Computed values

## In2CoSc3 [P4/mmm, #123]
r2SCAN meta-GGA results
D(E) averaged from about 0.2 eV below to about 0.2 eV above E_F: 0.366 states/eV per atom
spin polarization P close to the Fermi level: -13.33 %
largest local magnetic moment (spin contribution): 1.423 μ_B

## Sc2C [P-3m1, #164]
rMS-RPBEl results
D(E) averaged from about 0.2 eV below to about 0.2 eV above E_F: 0.805 states/eV per atom
⟨v_F⟩: 2.171 10⁵ m/s

## Al3CuRh2 [P4/mmm, #123]
WC results
D(E) averaged from about 0.2 eV below to about 0.2 eV above E_F: 0.242 states/eV per atom

## PtPd3 [P63/mmc, #194]
WC results
D(E) averaged from about 0.2 eV below to about 0.2 eV above E_F: 2.169 states/eV per atom

## Mo7Ni [Im-3m]
HSE06 hybrid DFT results
D(E) averaged from about 0.2 eV below to about 0.2 eV above E_F: 0.601 states/eV per atom

## Ir3Co [Pm-3m, #221], +2.4% biaxial strain parallel to (001)
vdW-DF-C09 results
D(E) averaged from about 0.2 eV below to about 0.2 eV above E_F: 1.482 states/eV per atom
⟨v_F⟩: 3.897 10⁵ m/s
strain energy per atom: 25.39 meV per atom
average in-plane stress (σ_xx + σ_yy)/2 (tensile > 0): 11.43 GPa

## Ba2AuAg3Ge4 [P-4m2], on the lattice of Ba2AuAg3Sn4
r2SCAN meta-GGA results
D(E) averaged from about 0.2 eV below to about 0.2 eV above E_F: 0.525 states/eV per atom

## Pt2IrSi4 [C2/m, #12], keeping the IrPt2Ge4 lattice
SOGGA results
D(E) averaged from about 0.2 eV below to about 0.2 eV above E_F: 0.272 states/eV per atom